We ran r2SCAN on triclinic Al3 Cs3 O1 S1 Se4 (P1̄, #2) and found that its theoretical density is 3.54 g/cc and its crystal binding energy relative to isolated atoms is 4.02 eV per atom. We ran r2SCAN on rhombohedral Fe2 H13 Mn5 (R3, #146) and found that its theoretical density is 4.42 g/cc, its decomposition energy ΔE_d (compound minus competing phases) is 53 meV per atom, its crystal binding energy relative to isolated atoms is 2.84 eV per atom and its density of states at the Fermi level is 0.15 per eV per atom. We ran r2SCAN on monoclinic Fe1 Ge2 Ni1 P6 (C2, #5) and found that its theoretical density is 4.72 g/cc, its decomposition energy ΔE_d (compound minus competing phases) is 172 meV per atom, its crystal binding energy relative to isolated atoms is 3.89 eV per atom and its density of states at the Fermi level is 0.27 per eV per atom. We ran r2SCAN on orthorhombic Ca3 Si5 Sr2 (Cmcm, #63) and found that its theoretical density is 2.86 g/cc, its decomposition energy ΔE_d (compound minus competing phases) is 11 meV per atom, its crystal binding energy relative to isolated atoms is 3.89 eV per atom and its density of states at the Fermi level is 0.32 per eV per atom. We ran r2SCAN on cubic Hg1 Na1 Pt1 (F4̄3m, #216) and found that its theoretical density is 10.29 g/cc, its decomposition energy ΔE_d (compound minus competing phases) is 283 meV per atom, its crystal binding energy relative to isolated atoms is 2.48 eV per atom and its density of states at the Fermi level is 0.26 per eV per atom. When tetragonal B2 C2 Nd1 (P4/mbm, #127) is calculated with r2SCAN, the theoretical density is 5.69 g/cc, the decomposition energy ΔE_d (compound minus competing phases) is -94 meV per atom and the density of states at the Fermi level is 0.18 per eV per atom. We ran r2SCAN on Ni3Ge (P63/mmc) and found that its theoretical density is 9.36 g/cc, its decomposition energy ΔE_d (compound minus competing phases) is 34 meV per atom, its crystal binding energy relative to isolated atoms is 4.67 eV per atom and its density of states at the Fermi level is 0.52 per eV per atom. We ran r2SCAN+rVV10 on triclinic Ca4 Co1 F1 Hf6 O27 Ti5 (P1, #1) and found that its theoretical density is 6.45 g/cc, its decomposition energy ΔE_d (compound minus competing phases) is 50 meV per atom and its crystal binding energy relative to isolated atoms is 7.05 eV per atom.